When Sr_Hf–V_O complex at the 180° (010) domain wall in orthorhombic Pca2_1 Hf0.5Zr0.5O2 (for a complex in the 0 charge state at (0, 0, 0) and (0.25, -0.25, -0.25) of the nonpolar parent cell, one per 53 Å² of wall, 3-fold oxygen site, cation layers alternating along c, tetragonal distortion inverted, polar layers in registry, Pbca-like wall advancing as O moves through the cation plane) is calculated with r²SCAN on r²SCAN+rVV10 geometries (remark: not checked against measurements), the barrier for the same area of wall without the defect is 0.774 eV. When Y-doped 180° (010) domain wall (Y on the Hf site) in the polar orthorhombic Pca2_1 phase of Hf0.5Zr0.5O2 (tetragonal pattern preserved, polar layers aligned, layered cation ordering alternating along c, charge state -1, defect at (0, 0, 0) in the nonpolar parent cell, one defect per 53 Å² of wall area, wall motion with O remaining inside its cation tetrahedron) is calculated with r²SCAN+rVV10 (remark: not checked against measurements), the barrier for the same area of wall without the defect is 0.141 eV. When F_N at the 180° domain wall parallel to (10-10) in hexagonal wurtzite GaN (zigzag inversion domain boundary (IDB*), charge state q = +2, one defect per 99 Å² of wall, planar wall motion) is calculated with LDA on r²SCAN+rVV10 geometries (remark: not checked against measurements), the barrier for the same area of wall without the defect is 3.459 eV. We ran HSE06 on r²SCAN+rVV10 geometries on Si_Al at the 180° domain wall parallel to (21-30) in hexagonal wurtzite AlN (defect of charge +1, one per 81 Å² of domain wall, -2% biaxial strain at right angles to the polar axis, IDB* advancing by moving its pre-existing kinks (one every 2½ cells)) (remark: not checked against measurements) and found that its barrier for the same area of wall without the defect is 1.235 eV.